compound	system	method	remark	result
otherwise hydrogen-covered silicon (110) face	band of the antisymmetric Si-Cl stretch of Cl bonded to Si (2 modes per cell) at the reacting site after the step SiHCl3(g) → SiCl3* + H* (at two bonded surface atoms (bare Si and bare Si)), in-plane cell area of 1.3 nm²	DFT (PBEsol)	not checked against measurements; the product may have lower forms; rough, from few k-points	IR band intensity per simulation cell (sum over both field directions parallel to the surface) 350 km/mol
α-cristobalite SiO2(101) slab bearing 4.9 single silanols (≡Si-OH) per square nanometer of surface	band of the symmetric C-H stretch of CH3 bonded to Si (one mode per cell) at the reacting site after the step O-H* + SiMe2(NMe2)2 → O-SiMe(NMe2)2* + CH4, in-plane cell area of 1.6 nm²	DFT (PBEsol)	not checked against measurements; the product may have lower forms; rough, from few k-points	IR band intensity per simulation cell (sum over both field directions parallel to the surface) 1.0 km/mol
bare α-Al2O3(0001)	band of the Hf-Cl stretch of Cl bonded to Hf (one mode per cell) at the reacting site after the step HfCl4 → HfCl3* + Cl*, 1.4 nm² cell	r2SCAN+rVV10	not checked against measurements; the product may have lower forms; less sure, as it couples to atoms that were held	IR intensity per cell from the dynamic dipole normal to the surface 16 km/mol
hydroxylated monoclinic HfO2(001) slab carrying 7.6 bridging OH groups per square nanometer	band of the bend of OH bonded to two Hf (the 2nd highest in wavenumber of 3 such; one mode per cell) at the reacting site before the step O-H* + SiMe3(NMe2) → O-SiMe3* + HNMe2, in-plane cell area of 1.1 nm²	r2SCAN+rVV10	not checked against measurements	IR intensity per cell from the dynamic dipole normal to the surface 11 km/mol
Ge(100)-(2×1)-H phase with all dimers doubly occupied as H–Ge–Ge–H	band of the antisymmetric Hf-N stretch of N bonded to two C and Hf (mixed with the rock of CH3 bonded to N; one mode per cell) at the reacting site after the step Ge-H* + Hf(NEtMe)4 → Ge-Hf(NEtMe)3* + HNEtMe, in-plane cell area of 1.3 nm²	DFT (PBEsol)	not checked against measurements; the product may have lower forms	IR intensity per cell from the dynamic dipole normal to the surface 0.2 km/mol
GaN(0001) slab with its topmost Ga atoms present as 75% Ga–NH2 and 25% Ga–NH3	band of the scissor of NH2 bonded to Ga (the 4th highest in wavenumber of 4 such; 3 modes per cell), in-plane cell area of 1.0 nm²	r2SCAN+rVV10	not checked against measurements; the slab has an unscreened polarization field	IR intensity per cell from the dynamic dipole normal to the surface 20 km/mol
β-Si3N4(0001) with 6.0 NH2/nm² and 6.0 NH/nm²	band of the rock of NH2 bonded to Si (mixed with the bend of NH bonded to two Si; 7 modes per cell) at the reacting site before the step N-MoF5* + NH3 → N-MoF4(NH2)* + HF (earlier: MoF6 binds at N-H and loses F as HF; one surface proton had also moved), in-plane cell area of 1.5 nm²	DFT (PBEsol)	not checked against measurements; less sure, as it couples to atoms that were held	IR intensity per cell from the dynamic dipole normal to the surface 21 km/mol